Simulation summary

Within diffusion Monte Carlo on cohesion (with LDA's fixed nodes, against r2SCAN+rVV10), Na8As2Se in C2/m is found to have a DMC correction to the cohesive energy of -0.07 eV/atom. MgZn3Se4 in I-42m was studied in r2SCAN, where its calculated band gap Eg equals 2.18 eV.